DFT results

Q: What does r²SCAN give for the Cl_i defect in rhombohedral NbV2C2 in R-3m, No. 166?
A: The change of the cell's net moment with one Cl atom added is 1.02 μB.

Task: estimate the r²SCAN result for the Cl_i defect in orthorhombic Sc2Zn3Ga3 in Pmmm, No. 47.
Answer: change of the cell's net moment with one Cl atom added 0.00 μB

Task: estimate the r²SCAN result for the Cl_i defect in monoclinic Zr8N7 in C2/m, No. 12.
Answer: change of the cell's net moment with one Cl atom added 0.00 μB

Q: What does r²SCAN give for the Cl_i defect in tetragonal ZrMoN in P4/nmm, No. 129?
A: The change of the cell's net moment with one Cl atom added is 0.00 μB.

Task: estimate the r²SCAN result for the Cl_i defect in monoclinic V5C2 in C2/c, No. 15.
Answer: change of the cell's net moment with one Cl atom added 0.00 μB

Task: estimate the r²SCAN result for the Cl_i defect in monoclinic Co6Al19 in C2/m, No. 12.
Answer: change of the cell's net moment with one Cl atom added 0.00 μB

Q: What does r²SCAN give for the Cl_i defect in rhombohedral CaGdO2 in R-3m, No. 166?
A: The change of the cell's net moment with one Cl atom added is 0.27 μB.

Task: estimate the r2SCAN+rVV10 result for the Cl_i defect in tetragonal ordered InAs0.5P0.5 in P-4m2, No. 115.
Answer: change of the cell's net moment with one Cl atom added 0.00 μB